Calculated properties

hydroxylated α-Al2O3(0001) surface with 15.3 bridging OH groups per nm², band of the Al-O stretch of OH bonded to two Al (mixed with the motion of the slab's own bonds; 3 modes per cell) at the reacting site after the step O-H* + HfI4 → O-HfI3* + HI, in-plane cell area of 1.4 nm² by r2SCAN+rVV10 (remark: such values missed their lab check in r2SCAN+rVV10; the product may have lower forms; less sure, as it couples to atoms that were held) → harmonic wavenumber of the band's lowest mode 677 cm-1, harmonic wavenumber of the band's highest mode 698 cm-1